[r2SCAN+rVV10] Ni(111) slab, initially bare, with H surface coverage of 14.4 atoms per square nanometre, simulation cell with a 0.62 nm² cross-section parallel to the surface (remark: from a provisional projection): ⟨ICOHP⟩ of intact Ni–Ni back bonds, before modification, surface Ni sites taking up 2 added H = -1.09 eV, ⟨ICOHP⟩ of intact Ni–Ni backbonds, after modification, surface Ni with 2 added H = -0.94 eV
[r2SCAN+rVV10] NiAl(110) surface carrying 8.7 adsorbed sulfur atoms per nm², with no adsorbates beforehand, simulation cell with a 0.92 nm² cross-section parallel to the surface (remark: a rebuilt layer, which a real surface needn't reach; from a provisional projection): ⟨ICOHP⟩ of intact Al–Ni back bonds, before modification, surface Al sites taking up 1 added S = -1.41 eV, avg. ICOHP (Al–Ni back bonds, intact), after modification, surface Al bound to 1 added S = -1.33 eV